DFT results

At the OFR2 level, Pt2WNb [Pmmm] shows a calculated VBM–CBM gap of 0.00 eV.
According to HISS, InZnPTe [R3m] has a calculated VBM–CBM gap of 1.69 eV.
Experimentally, unstrained La3TaO7 (orthorhombic weberite, Cmcm) has a band gap of 4.6 eV. At the RS-DDH level, weberite-type La3TaO7 [Cmcm] (-0.5% uniaxial strain along [100]) shows a calculated VBM–CBM gap of 5.58 eV.
According to PBEsol, SnAgLu [P63mc] (in the ScAgSn lattice) has a calculated VBM–CBM gap of 0.00 eV.
According to HSE06, ordered FeSn0.5Si0.5 [Immm] has a calculated VBM–CBM gap of 0.00 eV.
At the r²SCAN level, WTaTi2C4 [P2/m] shows a calculated VBM–CBM gap of 0.00 eV.
At the HSE06 level, VTl3Se4 [I-43m] shows a calculated VBM–CBM gap of 2.46 eV.
According to LDA, SnPb3O6 [R-3] has a calculated VBM–CBM gap of 0.97 eV.